Simulation summary

compound & space group & system & method & remark & result \\
\hline
C$_6$H$_{13}$ClN$_2$ & Cmc2$_1$ & at 3 GPa & rev-vdW-DF2 & doubtful & hole mass (harmonic mean over directions) 5.205 m_e \\
Sr3Ru2O7 & I4/mmm & +2% biaxial strain in the (110) plane, other dimensions held & HISS & - & net magnetic moment 0.33 μB per atom \\